DFT results

crystal	space group	system	functional	remark	result
3C-germanium carbide	-	-	r2SCAN meta-GGA	-	volume 11.9 Å³/atom
Pt2CuAl3	P-4m2	Ge substituting for Al (next to 4 Pt), 1 in 12	r2SCAN+SOC	-	density of states within about 0.4 eV of the Fermi energy 0.372 states/eV per atom
Pt-Cu-Al compound PtCu$_{2}$Al$_{2}$	P3m1, no. 156	(11$\bar{2}$0) surface plane, film thickness 8.1 Å	HSE06 hybrid DFT	-	calculated band gap 0.00 eV
molybdenum ruthenium germanide (MoRuGe$_{4}$)	P2$_{1}$/m, no. 11	-	OFR2	-	density of states within about 0.4 eV of the Fermi energy 0.410 states/eV per atom
In$_{2}$Al$_{4}$P$_{5}$As	P3m1, no. 156	Sn$_{\mathrm{In}}$ center (site 1 of 2), doped with 25% tin	r2SCAN+rVV10	doubtful	total magnetization of the cell 0.444 μ_B; maximum atom-resolved spin moment 0.108 μ_B
hafnium iron boride (HfFeB$_{4}$)	Cmmm, no. 65	-	GAM	-	formation enthalpy -0.64 eV/atom
Nb3WRh4Ni8	I4/mmm	-	r2SCAN meta-GGA	-	volume 12.8 Å³/atom
Nb2MoZn	P4/mmm	(110) surface, 6.9 Å film	HSE06 hybrid DFT	-	work function 4.67 eV